Calculated properties

1. amorphous InGaZnO4, Ga atom (bonded to 4 O; 3.98 Å from the defect) at an O vacancy (charge 0; the missing O was bonded to 1 In, 1 Ga and 2 Zn; nearest metals In at 1.7 Å, Ga at 1.7 Å, Zn at 2.4 Å, Zn at 2.8 Å and In at 3.6 Å): LAK on r2SCAN geometries (remark: such values missed their lab check; a learned potential made the glass) ⁷¹Ga quadrupole coupling C_Q (eQV_zz/h) 15.2 MHz